ligand-exchange pathway from RhCl3 + GeH4 to RhHCl2 + GeH3Cl in the gas phase by ωB97X-D3(BJ) -> Ge-H distance (reacting bond in the second reactant) 1.53 Å, Ge-H Mayer bond order (reacting bond in the second reactant) 0.96, Hirshfeld charge on the Ge in the second reactant 0.24 e
Mg substituting for Si at the coincidence interface of Si-terminated CoSi2(111) with β-Si3N4(0001), one solute atom per 0.49 nm², matched at 4:1 surface cells, rotated by 0°, Si3N4 strained by -1.2% and -1.2% by DFT (PBEsol) (remark: the same calculation in r2SCAN missed its lab check; an idealized interface, with no sites tried inside the Si3N4; depends on the coverage, as the cell is narrow; the fracture surfaces are metastable; includes a transfer of charge that parted faces wouldn't have) -> Rice-Wang change in the work of separation per solute atom (negative if embrittling) (solute on the Si3N4 fracture surface) -0.95 eV
Ti substituting for Co at the coincidence interface of Si-terminated CoSi2(111) with Ru(0001), most stable site, one solute atom per 0.86 nm², matched at 7:13 surface cells, rotated by 5.2°, Ru strained by 2% and 2% by DFT (r2SCAN) (remark: an idealized interface, with no sites tried inside the Ru) -> shortest Ti-Si distance from the solute 2.57 Å, shortest Ti-Ru distance from the solute 2.61 Å, Bader charge of the Ti solute 1.37 e, Voronoi volume of the Ti solute 15.5 Å³
rutile GeO2 in P4_2/mnm, molybdenum-on-germanium substitution (Mo_Ge), charge 0, spin 1, about D2h symmetry, nucleus: Ge with 6 O at 1.86 to 1.92 Å, 2.92 Å from the atom with the most spin, mean of 2 alike by PBEsol on HSE06 geometries (remark: the isotropic part lacks core polarization) -> isotropic ⁷³Ge hyperfine coupling a -28.3 MHz, axial ⁷³Ge hyperfine coupling b (A∥ = a + 2b) -0.27 MHz
amorphous HfOF2, reaction Hf* + 4 F* + 4 HCOOH(g) → Hf vacancy + Hf(HCOO)4(g) + 4 HF(g) at a top Hf atom (originally bonded to 6 F), 1.39 nm² cell by ωB97M-V//r²SCAN+rVV10 (remark: r2SCAN+rVV10 missed its lab check on which materials etch; one site of one small amorphous model) -> overall reaction energy per atom removed 3.54 eV
interstitial O near the interface of Hf0.5Zr0.5O2/SiO2 on Si(001), 2.6 Å into the amorphous SiO2 from interface 4, the lower (001) face of Si against SiO2, bonded to 1 O + 1 Si at charge 0 by hybrid DFT (HSE06) (remark: one site in one model; shallow levels aren't counted) -> stable charge across the gap of Si 0.00 e
AlN, interstitial nitrogen neighboring interstitial nitrogen (N_i–N_i), charge +1, C1 symmetry, local vibrational mode: the 2nd highest of 3, shared by the defect's N and N by DFT (r2SCAN) -> harmonic wavenumber 1222 cm-1, harmonic wavenumber (¹⁵N in place of ¹⁴N at both of the defect's N) 1190 cm-1, harmonic wavenumber (¹⁵N in place of ¹⁴N at an N 1.41 Å from the defect's N) 1214 cm-1
amorphous InGaZnO4 with 6.9 OH groups/nm², N atom (in C5H14NOSn; bonded to 2 C and Sn, and to Ga of the surface) of the adsorbed product of the step O-Sn(iPr)(NMe2)2* + H2O → O-Sn(iPr)(NMe2)(OH)* + HNMe2 (earlier: Sn(iPr)(NMe2)3 binds at O-H and loses NMe2 as HNMe2), coverage 0.86 per nm² by r²SCAN on r²SCAN+rVV10 geometries (remark: one small patch, and a learned potential made the glass; the surface is metastable, as it has a lower form; the product may have lower forms) -> Bader charge of N (ground state) -1.27 e, Bader charge of N (with the core hole, counting its charge) -1.20 e, adsorbate's gain of Bader electrons with the core hole (which overstates the charge transfer) 0.27
(100)-oriented HfF4 surface, reaction Hf(CH3COO)3* + F* + CH3COOH(g) → Hf(CH3COO)4* + HF(g) at a top Hf atom (originally bonded to 6 F), 1.52 nm² cell by RPBE//r²SCAN+rVV10 (remark: not checked against measurements; a state may be metastable) -> reaction energy of the ligand's uptake 1.86 eV
O vacancy with 2 N in place of 2 O beside it near the interface of amorphous HfO2 on monolayer MoS2, 1.1 Å into the amorphous HfO2 from interface 1 by TASK (remark: one site in one model; one charge is only metastable; involves a charge at which two N have bonded as N2 or its anion; the defect moves or rebonds away from this site; includes a wider rearrangement of the stack; the same calculation in HSE06 missed its lab check) -> transition level above valence band of monolayer MoS2 (+6/+5) 1.78 eV, transition level above valence band of monolayer MoS2 (+3/+2) 2.24 eV, transition level above valence band of monolayer MoS2 (+2/+1) 1.79 eV
amorphous Ga-Zn oxide (Ga:Zn = 1:2), O atom (bonded to 1 Ga and 3 Zn; 3.46 Å from the defect) at interstitial H (charge -1; as a hydroxyl; nearest metals Ga at 2.4 Å, Zn at 2.4 Å, Zn at 2.5 Å, Zn at 2.6 Å and Zn at 2.7 Å) by HSE06 on r²SCAN geometries (remark: such values missed their lab check; a learned potential made the glass; metals trap two of the electrons, and in HSE06 such forms are almost never as stable as charge +1) -> quadrupole coupling C_Q of ¹⁷O 1.99 MHz
GaAs (110) surface, otherwise clean, reaction H* + H* → H2(g) (recombinative desorption) at two bonded surface atoms (Ga-H and P-H), 1.35 nm² cell by HSE06-D3(BJ)//r²SCAN+rVV10 (remark: r2SCAN+rVV10 missed its lab check on barriers; a higher saddle may lie on the way) -> activation barrier 1.77 eV, reverse barrier (from the adsorbed products) 1.33 eV
amorphous Ga-Zn-O with Ga:Zn = 1:5, Zn atom (with a share of the trapped electrons; neighbours O at 1.90 and 1.94 Å; nearest metal Ga at 2.42 Å; 1.59 Å from the defect) at an O vacancy (charge 0; the missing O was bonded to 1 Ga and 3 Zn; nearest metals Zn at 1.6 Å, Ga at 1.6 Å, Zn at 2.4 Å, Zn at 2.4 Å and Ga at 3.2 Å) by HSE06 on r²SCAN geometries (remark: such values missed their lab check; a learned potential made the glass) -> quadrupole coupling C_Q of ⁶⁷Zn 48.7 MHz, field-gradient asymmetry η 0.09
Si vacancy near the SiO2/relaxed Si0.25Ge0.75(001) interface, 1.0 Å into the Si0.25Ge0.75 from interface 1, at a site bonded to 1 Ge + 1 O + 2 Si by HISS (remark: one site in one model; a nearby site is lower; a lower state of another sort isn't counted; includes a wider rearrangement of the stack; its rebonding leaves an atom further out short of a bond; the same calculation in HSE06 missed its lab check) -> effective correlation energy U (charge +1) 0.50 eV, effective correlation energy U (charge 0) 0.34 eV
o-HfO2 in Pca2_1, lutetium-on-hafnium substitution (Lu_Hf), charge +1, spin 1, about C1 symmetry, nucleus: Lu with 7 O at 2.13 to 2.39 Å, part of the defect, 2.35 Å from the atom with the most spin by DD-PBE0 on HSE06 geometries (remark: a lower, rearranged state exists; the electron may be partly the host's own) -> net spin on the atom (in its Voronoi cell) 0.006 electrons
dissociation of adsorbed Ni(CO)4 into adsorbed Ni(CO)3 and CO on Si-terminated NiSi2(111) with 5.2 preadsorbed H atoms per nm², 1.15 nm² cell by harmonic transition-state theory on optB88-vdW//rev-vdW-DF2 (remark: the same calculation in rev-vdW-DF2 missed its lab check on clean surfaces' barriers; any barrier to entering the layer is left out; may be too fast, as any rise to the separated fragments isn't counted) -> log10 of the reaction probability per collision from the gas (300 °C, if the layer doesn't block it) -4.3
amorphous mixed oxide of indium, gallium and zinc in the atomic proportions 2:1:3, In atom (bonded to 5 O at 2.10 to 2.28 Å), defect-free, quenched sample 7 by DFT (r2SCAN) (remark: such values missed their lab check, which had only other elements; a learned potential made the glass) -> quadrupole coupling C_Q of ¹¹⁵In 178 MHz, field-gradient asymmetry η 0.28
N2(ads) on PF3-precovered Mo(110) with a PF3 areal density of 3.6 × 10^14 cm⁻², 1.12 nm² cell by optB88-vdW//rev-vdW-DF2 (remark: the same calculation in rev-vdW-DF2 missed its lab check on clean surfaces) -> adsorption energy (negative if bound) -1.45 eV, change in adsorption energy from the clean surface (positive if weaker) 0.05 eV
Ti-on-Hf substitutional defect near the amorphous HfO2/amorphous InGaZn4O7 heterointerface, 0.7 Å into the amorphous HfO2 from interface 1, at a site bonded to 5 O, Fermi level at the VBM of amorphous InGaZn4O7, against hcp Ti and hcp Hf by DFT (r2SCAN) (remark: one site in one model; not checked against measurements) -> formation energy (charge 0) 0.87 eV
fluorinated monoclinic HfO2(-111), with 18.3 F per nm², top Hf atom (originally bonded to 6 F; already out on the surface, 6.3 Å from its lattice site) carrying 2 dmae (the surface has 2 F fewer; dmae = 2-dimethylaminoethoxide), in a rebuilt form of the surface, 1.31 nm² cell by r²SCAN+rVV10 (remark: includes a rearrangement of the surface; the surface has many rebuilt forms, and lower ones may exist; the surface is metastable, as it has a lower form) -> Bader charge of the Hf atom 2.73 e, total Bader charge of the ligands -1.02 e, outward displacement of the Hf atom -0.01 Å, length of the Hf atom's shortest bond to the surface 2.13 Å, number of the Hf atom's remaining bonds to the surface 2
Zn_Si near the a-SiO2/a-InGaZnO4 interface (model 2), 5.7 Å into the amorphous SiO2 from interface 2, at a site bonded to 4 O by hybrid DFT (HSE06) (remark: one site in one model; involves a charge at which the stack's own anions bond to each other; not converged with the cell's size; this method missed its lab check) -> effective correlation energy U (charge -1) 0.03 eV
hydroxylated anatase TiO2(001) slab with 4.7 terminally bound OH per nm² of surface, C atom (bonded to 2 O and C) of intact adsorbed EtCOOH, coverage 0.78 per nm² by r²SCAN ΔSCF on r²SCAN+rVV10 geometries (remark: not checked against measurements; the real surface's full reconstruction is left out; less sure, as electrons probably drifted into a level that the hole pulls down) -> core-level C 1s binding-energy shift (relative to C bonded to 2 O and C in gaseous EtCOOH) -0.30 eV, final-state (screening) part of the C 1s shift (relative to C bonded to 2 O and C in gaseous EtCOOH) -1.76 eV
Be_Ta in a-TaC, mean over sites by DFT (r2SCAN) (remark: not checked against measurements; a learned potential made the glass) -> substitution energy (against bulk Be and bulk Ta) 2.23 eV
amorphous Ga-Zn-O with Ga:Zn = 5:1, Ga atom (bonded to 4 O; 3.12 Å from the defect) at an O vacancy with one H 2.9 Å away (charge -1; as H on metal; the missing O was bonded to 3 Ga; the metals nearest to the vacant site are Ga at 1.5 Å, Ga at 1.6 Å, Ga at 2.1 Å, Ga at 3.1 Å and Ga at 3.5 Å) by LAK on r²SCAN geometries (remark: such values missed their lab check; a learned potential made the glass; metals trap two of the electrons) -> quadrupole coupling C_Q of ⁷¹Ga -23.8 MHz